Computed values

| crystal | symmetry | method | mean bond length at the Pt site for 10-fold coordination [Å] | mean bond length at the Pd site for 10-fold coordination [Å] |
|---|---|---|---|---|
| Ge2Pd3PtSi2 | Pm | GGA-PBEsol | 2.682 | 2.690 |